r2SCAN gives HgThF6 (P-6m2) a theoretical density of 8.65 g/cc, an energy relative to competing phases of 76 meV per atom and a crystal binding energy relative to isolated atoms of 4.76 eV atom⁻¹.
Measurements on LaAlO3 (perovskite, R-3c) find a density of 6.532 g/cm³ (from unit-cell volume). PBE predicts that LaAlO3 (Imma) has a theoretical density of 6.37 g/cc and a crystal binding energy relative to isolated atoms of 6.68 eV atom⁻¹.
r2SCAN predicts that Pd4CuHg2Sn (P4/mmm) has a theoretical density of 12.73 g/cc, an energy relative to competing phases of 14 meV per atom, a crystal binding energy relative to isolated atoms of 3.36 eV atom⁻¹ and a density of states at the Fermi energy of 0.33 per eV per atom.
r2SCAN gives Tl₂Cd₃(CN₂)₄ (C2/m) a theoretical density of 5.57 g/cc, an energy relative to competing phases of 25 meV per atom and a crystal binding energy relative to isolated atoms of 4.47 eV atom⁻¹.
PBE gives Ti₂TaCo₂Si₃ (Cmcm) a theoretical density of 7.27 g/cc, a crystal binding energy relative to isolated atoms of 6.05 eV atom⁻¹ and a density of states at the Fermi energy of 0.70 per eV per atom.
r²SCAN+U predicts that lithium iron silicate (P2₁) has a theoretical density of 3.21 g/cc and an energy relative to competing phases of 26 meV per atom.
r2SCAN gives delafossite AgScO₂ (R3̄m) a theoretical density of 5.57 g/cc, an energy relative to competing phases of -32 meV per atom and a crystal binding energy relative to isolated atoms of 5.64 eV atom⁻¹.
r2SCAN gives Na4HgZnIn2 (P-4m2) (no spin) a theoretical density of 5.32 g/cc, a crystal binding energy relative to isolated atoms of 1.54 eV atom⁻¹ and a density of states at the Fermi energy of 0.35 per eV per atom.
PBE gives Si₄B₂O₉F₄ (P1) a theoretical density of 1.12 g/cc, an energy relative to competing phases of 5 meV per atom and a crystal binding energy relative to isolated atoms of 6.11 eV atom⁻¹.
r²SCAN+U gives FeSbF6 (R-3) a theoretical density of 4.07 g/cc.
r2SCAN gives Zr₆SiSb₂ (P6̄2m) a theoretical density of 6.95 g/cc, a crystal binding energy relative to isolated atoms of 5.69 eV atom⁻¹ and a density of states at the Fermi energy of 0.309 per eV per atom.
r²SCAN+rVV10 gives RbCd₃As₃ (Pm3̄n) a theoretical density of 5.21 g/cc, an energy relative to competing phases of 154 meV per atom, a crystal binding energy relative to isolated atoms of 2.19 eV atom⁻¹ and a density of states at the Fermi energy of 0.64 per eV per atom.
r²SCAN+D4 predicts that germane (I4/mmm) has a theoretical density of 2.78 g/cc and an energy relative to competing phases of 374 meV per atom.
PBE predicts that ordered NaI₀.₂₅Cl₀.₇₅ (P6₃/mmc) has a theoretical density of 2.13 g/cc, an energy relative to competing phases of 55 meV per atom and a crystal binding energy relative to isolated atoms of 2.89 eV atom⁻¹.
r2SCAN predicts that Mn₂FeTaO₆ (R3) has a theoretical density of 6.65 g/cc, an energy relative to competing phases of 28 meV per atom and a crystal binding energy relative to isolated atoms of 5.90 eV atom⁻¹.
In the lab, ZrB (NaCl type, Fm-3m) shows a density of 6.7 g/cm³ (X-ray). r2SCAN gives ZrB (Cmcm) a theoretical density of 6.26 g/cc, a crystal binding energy relative to isolated atoms of 6.67 eV atom⁻¹ and a density of states at the Fermi energy of 0.57 per eV per atom.
When HBO2 (metaborite, cubic, P-43n) is measured, the density is 2.47 g/cm³. r2SCAN gives metaboric acid (P4₁) a theoretical density of 2.65 g/cc and a crystal binding energy relative to isolated atoms of 5.44 eV atom⁻¹.
PBE gives LaSn₂ (P6/mmm) a theoretical density of 6.79 g/cc, an energy relative to competing phases of 158 meV per atom, a crystal binding energy relative to isolated atoms of 4.05 eV atom⁻¹ and a density of states at the Fermi energy of 0.69 per eV per atom.
r²SCAN+rVV10 gives Sr2CuO2Br2 (I4/mmm) a theoretical density of 5.26 g/cc, an energy relative to competing phases of -40 meV per atom and a crystal binding energy relative to isolated atoms of 4.62 eV atom⁻¹.
r2SCAN predicts that Ta₃Ni₃Si₂B (P6̄2m) has a theoretical density of 11.52 g/cc, a crystal binding energy relative to isolated atoms of 6.44 eV atom⁻¹ and a density of states at the Fermi energy of 0.80 per eV per atom.
r2SCAN predicts that NaBaTiNbO₆ (F4̄3m) has a theoretical density of 5.27 g/cc, an energy relative to competing phases of 25 meV per atom and a crystal binding energy relative to isolated atoms of 6.18 eV atom⁻¹.
In the lab, VC (Fm-3m) shows a density of 5.71 g/cm³ (cubic) and a cohesive energy of 7.315 eV per atom (NaCl type). r2SCAN predicts that rock-salt VC (Fm-3m) has a theoretical density of 5.87 g/cc, a crystal binding energy relative to isolated atoms of 6.68 eV atom⁻¹ and a density of states at the Fermi energy of 0.537 per eV per atom.
r²SCAN+rVV10 predicts that Cs₂LiAsS₄ (Fddd) has a theoretical density of 3.24 g/cc and a crystal binding energy relative to isolated atoms of 3.40 eV atom⁻¹.
r²SCAN+rVV10 gives BiAlCl₆ (P2₁) a theoretical density of 3.28 g/cc, an energy relative to competing phases of 50 meV per atom and a crystal binding energy relative to isolated atoms of 3.26 eV atom⁻¹.